First-principles data

Calculations on WYMgCaO6 [Cm] with r²SCAN yield a lowest optical-branch frequency at the BZ center (negative for an imaginary mode) of 123.8 cm-1.

With MS-B86bl, we obtain for Ga2ZnSTe2Se [P1] a mixing energy relative to ZnGa2SSe3 and ZnGa2STe3 in the P1 structure of 12.38 meV per atom.

With PET-OMat-S (machine-learned potential), we obtain for scheelite-type lead(II) molybdate a direction-averaged lattice contribution to the thermal conductivity at 300 K of 0.878 W/mK, a phonon thermal conductivity κ_ph in the plane normal to c at 300 K of 0.923 W/mK, a κ_L along the c axis at 300 K of 0.789 W/mK and a directionally averaged lattice thermal conductivity at 300 K without isotope scattering of 0.881 W/mK. When PbMoO4 (I41/a) is measured, the thermal conductivity is 1.5 W/(m K) (scheelite, single crystal, 298 K), the thermal conductivity is 1.5 W/(m K) (same along a and c) and the thermal conductivity is 1.5 W/(m K) (along c).

With BLYP, we obtain for IrLa2 [Pnnm] an enthalpy of formation of -0.8 eV/atom.

Calculations on Pb2Cu2ScCa [P-3m1] ((0001) biaxial strain, ε = +1.5%) with DFT-LDA yield a lowest optical-branch frequency at the BZ center (negative for an imaginary mode) of 60.61 cm-1.

With HSE, we obtain for GaRbTe2 [I4/mcm] an a of 8.909 angstrom, a lattice parameter c of 7.090 angstrom, a density of 4.844 g/cm3, a mean nearest-neighbour (NN) spacing of 2.880 angstrom and a mean interatomic distance between rubidium and its 10 nearest neighbouring atoms of 3.748 angstrom.

With optB88-vdW, we obtain for Au2CaSi [R-3m] an enthalpy of formation of -0.5 eV/atom.

Calculations on Ti4C3N [Pm-3m] with SevenNet-l3i5 (machine-learned potential) yield a longitudinal wave velocity of the polycrystalline aggregate of 9.738 km/s, a polycrystalline shear wave velocity of 5.799 km/s and a Debye temperature from elastic wave velocities of 884.0 K.